First-principles data

Compound & Case & Method & Reaction barrier referenced to the separately adsorbed reactants [eV] \\
\hline
acac_ad + CH3OH_ad → Hacac_ad + CH3O_ad on the (0001) surface of Ru & Hacac: acetylacetone (enol), acac: acetylacetonate & RPBE//rev-vdW-DF2 & 0.38 \\